First-principles data

GaVSe4 (P-1, triclinic) by LDA (remark: doubtful: it includes the strain energy of another functional's geometry) → energy difference ΔE with respect to the Pnc2 ordered configuration -14.35 meV atom⁻¹